Calculated properties

The metal with the most spin at an O vacancy (charge +1) in low-density amorphous InGaZnO<sub>4</sub> (4.75 g/cm³) was studied in HSE06 on r2SCAN geometries (remark: not checked against measurements; a learned potential made the glass; this method's Ga and In couplings were 30 to 70% too small in two measured radicals; the isotropic part lacks core polarization; such forms are almost never the stable ones; some sites may ionize in a larger cell), where its isotropic ¹¹⁵In hyperfine coupling (mean over 22 sites where that is In) equals 3739 MHz, its isotropic ¹¹⁵In hyperfine coupling (lowest of 22 sites where that is In) equals 1763 MHz, its isotropic ¹¹⁵In hyperfine coupling (highest of 22 sites where that is In) equals 7194 MHz, its scatter (1σ) of the isotropic ¹¹⁵In hyperfine coupling (over 22 sites where that is In) equals 1627 MHz, its isotropic ¹¹⁵In hyperfine coupling (mean over the 7 sites where it's bonded to 3 O) equals 4758 MHz and its isotropic ¹¹⁵In hyperfine coupling (mean over the 13 sites where it's bonded to 4 O) equals 3169 MHz.
An In atom (neighbours O at 2.08, 2.08, 2.10, 2.18 and 2.34 Å; nearest metal Zn at 3.13 Å; 4.15 Å from the defect) at an O vacancy holding one H (charge 0; as H on metal; the missing O was bonded to 2 In and 2 Zn; nearest metals Zn at 1.8 Å, In at 2.1 Å, Zn at 2.5 Å, In at 2.5 Å and Zn at 3.7 Å) in a-InGaZnO (In:Ga:Zn = 3:1:1) was studied in r²SCAN (remark: not checked against measurements; a learned potential made the glass; it may ionize in a larger cell; this method's Ga and In couplings were 30 to 70% too small in two measured radicals; the isotropic part lacks core polarization; this form is never the stable one in HSE06), where its isotropic ¹¹⁵In hyperfine coupling equals 137 MHz, its principal ¹¹⁵In hyperfine value (smallest in size) equals 135 MHz, its principal ¹¹⁵In hyperfine value (middle in size) equals 135 MHz and its principal ¹¹⁵In hyperfine value (largest in size) equals 140 MHz.
Within LAK on r2SCAN geometries, an In atom (neighbours O at 2.12, 2.13, 2.17, 2.19 and 2.22 Å; H at 2.05 Å; nearest metal In at 2.97 Å; 2.05 Å from the defect) at an O vacancy holding one H (charge 0; as H on metal; the missing O was bonded to 2 In and 2 Ga; nearest metals Ga at 1.8 Å, In at 2.0 Å, In at 2.3 Å, Ga at 2.5 Å and Ga at 3.7 Å) in amorphous InGaO_x (In/Ga = 1/2) (remark: not checked against measurements; a learned potential made the glass; it may ionize in a larger cell; the isotropic part lacks core polarization; this form is never the stable one in HSE06) is found to have an isotropic ¹¹⁵In hyperfine coupling of 117 MHz, a principal ¹¹⁵In hyperfine value (smallest in size) of 110 MHz, a principal ¹¹⁵In hyperfine value (middle in size) of 111 MHz and a principal ¹¹⁵In hyperfine value (largest in size) of 130 MHz.
Within HSE06 on r2SCAN geometries, an In atom (neighbours O at 2.11, 2.13, 2.14 and 2.22 Å; nearest metal Ga at 3.14 Å; 1.69 Å from the defect) with the most spin in its sphere at an O vacancy with one H 3.5 Å away (charge 0; as H on metal; the missing O was bonded to 1 In, 1 Ga and 2 Zn; the metals nearest to the vacant site are In at 1.7 Å, In at 2.2 Å, In at 2.3 Å, Zn at 2.9 Å and Ga at 3.4 Å) in a-InGaZnO (In:Ga:Zn = 4:2:3) (remark: not checked against measurements; a learned potential made the glass; this method's Ga and In couplings were 30 to 70% too small in two measured radicals; the isotropic part lacks core polarization; this form is never the stable one in HSE06) is found to have an isotropic ¹¹⁵In hyperfine coupling of 2384 MHz, a principal ¹¹⁵In hyperfine value (smallest in size) of 2297 MHz, a principal ¹¹⁵In hyperfine value (middle in size) of 2299 MHz and a principal ¹¹⁵In hyperfine value (largest in size) of 2558 MHz.
An In atom (neighbours O at 2.07, 2.11 and 2.14 Å; nearest metal Ga at 3.01 Å; 2.21 Å from the defect) with the most spin in its sphere at an O vacancy holding one H (charge 0; as H on metal; the missing O was bonded to 2 In and 2 Ga; nearest metals Ga at 1.9 Å, Ga at 2.1 Å, In at 2.2 Å, In at 2.6 Å and Ga at 3.4 Å) in amorphous In-Ga oxide (In:Ga = 2:1) was studied in HSE06 on r2SCAN geometries (remark: not checked against measurements; a learned potential made the glass; the structure isn't a minimum in HSE06; it may ionize in a larger cell; this method's Ga and In couplings were 30 to 70% too small in two measured radicals; the isotropic part lacks core polarization; this form is never the stable one in HSE06), where its isotropic ¹¹⁵In hyperfine coupling equals 4991 MHz, its principal ¹¹⁵In hyperfine value (smallest in size) equals 4907 MHz, its principal ¹¹⁵In hyperfine value (middle in size) equals 4911 MHz and its principal ¹¹⁵In hyperfine value (largest in size) equals 5157 MHz.
Within LAK on r2SCAN geometries, an In atom (neighbours O at 2.12, 2.14, 2.18, 2.21, 2.22 and 2.29 Å; nearest metal In at 3.00 Å; 4.63 Å from the defect) at an O vacancy with one H 3.3 Å away (charge 0; as H on metal; the missing O was bonded to 3 In; the metals nearest to the vacant site are In at 1.6 Å, In at 2.1 Å, In at 2.4 Å, In at 3.1 Å and In at 3.8 Å) in amorphous In<sub>2</sub>O<sub>3</sub> (remark: not checked against measurements; a learned potential made the glass; the isotropic part lacks core polarization; this form is never the stable one in HSE06) is found to have an isotropic ¹¹⁵In hyperfine coupling of 83.0 MHz, a principal ¹¹⁵In hyperfine value (smallest in size) of 78.0 MHz, a principal ¹¹⁵In hyperfine value (middle in size) of 78.0 MHz and a principal ¹¹⁵In hyperfine value (largest in size) of 93.0 MHz.
An In atom (neighbours O at 2.10, 2.12, 2.16, 2.18 and 2.22 Å; nearest metal In at 3.07 Å; 2.37 Å from the defect) at an O vacancy with one H 3.6 Å away (charge 0; as H on metal; the missing O was bonded to 4 In; the metals nearest to the vacant site are In at 2.0 Å, In at 2.2 Å, In at 2.4 Å, In at 2.5 Å and In at 3.5 Å) in amorphous InZnO_x (In/Zn = 5/1) was studied in r²SCAN (remark: not checked against measurements; a learned potential made the glass; it may ionize in a larger cell; this method's Ga and In couplings were 30 to 70% too small in two measured radicals; the isotropic part lacks core polarization; this form is never the stable one in HSE06), where its isotropic ¹¹⁵In hyperfine coupling equals 143 MHz, its principal ¹¹⁵In hyperfine value (smallest in size) equals 140 MHz, its principal ¹¹⁵In hyperfine value (middle in size) equals 140 MHz and its principal ¹¹⁵In hyperfine value (largest in size) equals 147 MHz.